First-principles data

Within SevenNet-0 (machine-learned potential), Sn<sub>2</sub>CaSrO<sub>6</sub> in Pmn2<sub>1</sub>, no. 31 is found to have an isotropic shear modulus μ (Hill approximation) of 72.36 GPa, a Young's modulus (Voigt–Reuss–Hill average) of 185.9 GPa, a Poisson's ratio ν<sub>H</sub> in the Hill approximation of 0.285, a longitudinal acoustic velocity (polycrystalline average) of 6.474 km s⁻¹, an aggregate shear-wave velocity V<sub>S</sub> of 3.551 km s⁻¹ and a Debye temperature from elastic constants of 496.9 K. Ga<sub>2</sub>ZnSSe<sub>3</sub> in P1, no. 1 was studied in HSE06, where its CBM effective mass equals 0.18 m_0. GaIn<sub>5</sub>P<sub>4</sub>Sb<sub>2</sub> in Cm, no. 8 (-1.6% equibiaxial strain in (001)) was studied in r2SCAN, where its maximum distance from Ga to its first-shell neighbors equals 2.621 angstrom and its ε<sub>zz</sub> (z normal to the (001) plane) equals 1.330 %. Ca2ZnS3 in P-3m1 was studied in r2SCAN, where its c<sub>13</sub> equals 43.86 GPa, its c<sub>33</sub> equals 125.7 GPa, its c<sub>44</sub> equals 29.16 GPa, its Poisson's ratio ν<sub>H</sub> in the Hill approximation equals 0.387, its longitudinal acoustic velocity (polycrystalline average) equals 5.390 km s⁻¹ and its aggregate shear-wave velocity V<sub>S</sub> equals 2.318 km s⁻¹. Within SevenNet-l3i5 (machine-learned potential), TaLa<sub>3</sub>Se<sub>7</sub> in Cmcm, no. 63 is found to have an isotropic shear modulus μ (Hill approximation) of 15.17 GPa, a Young's modulus (Voigt–Reuss–Hill average) of 40.30 GPa, a Poisson's ratio ν<sub>H</sub> in the Hill approximation of 0.329, a longitudinal acoustic velocity (polycrystalline average) of 3.121 km s⁻¹, an aggregate shear-wave velocity V<sub>S</sub> of 1.577 km s⁻¹ and a Debye temperature from elastic constants of 172.4 K. Within r2SCAN+D3(BJ), HfSbTe<sub>4</sub> in P2/m, no. 10 is found to have a mean density of states in a window of roughly ±0.4 eV centred on E<sub>F</sub> of 0.422 states/eV per atom and an energy difference ΔE with respect to the C2/m arrangement having 67% dissimilar-atom pairs of 2.421 meV per atom. Within DSH+SOC, C<sub>4</sub>H<sub>4</sub>Cl<sub>2</sub>HgN<sub>2</sub>O in P2<sub>1</sub>/c, no. 14 (pressure: 1.5 GPa) is found to have a theoretical energy gap of 5.28 eV. Zr3NbCN3 in Amm2 was studied in PBEsol, where its mean density of states in a window of roughly ±0.2 eV centred on E<sub>F</sub> equals 0.320 states/eV per atom, its isotropic shear modulus μ (Hill approximation) equals 170.7 GPa, its Young's modulus (Voigt–Reuss–Hill average) equals 423.9 GPa, its Poisson's ratio ν<sub>H</sub> in the Hill approximation equals 0.241, its longitudinal acoustic velocity (polycrystalline average) equals 8.180 km s⁻¹ and its aggregate shear-wave velocity V<sub>S</sub> equals 4.777 km s⁻¹. AlV<sub>3</sub>N<sub>2</sub> in P6<sub>3</sub>/mmc, no. 194 was studied in PBEsol, where its ΔH<sub>f</sub> equals -0.98 eV atom⁻¹. RhCoMo<sub>4</sub> in F-43m, no. 216 was studied in HSE06, where its bulk modulus B equals 211 GPa. VW<sub>2</sub>Se<sub>4</sub>Te<sub>2</sub> in P3m1, no. 156 (-3% equibiaxial strain in (0001)) was studied in HSE06+D3(BJ), where its theoretical energy gap equals 0.00 eV. Au<sub>3</sub>Pd<sub>4</sub>Cr in I4/mmm, no. 139 (ferromagnetic (001) planes stacked antiferromagnetically) was studied in PBEsol, where its atomic volume equals 15.3 A^3/atom.